Calculations on Ru(0001) / 15-atomic-plane TaN(111) (rock salt, Ta termination) / Ru(0001), with hcp Ru (written from the bottom layer up, lattice-matched with 4:3:4 surface cells, strains up to 0.3%, close-packed rows misoriented by 30° at the lower interface and 30° at the upper) with DFT-r2SCAN (remark: an idealized interface; a lower structure may exist) yield an interlayer separation, TaN to upper ruthenium of 2.21 Å, a d_min(N-Ru) between the TaN and the top Ru of 3.62 Å and a d_min(Ta-Ru) between the TaN and the top Ru of 2.45 Å.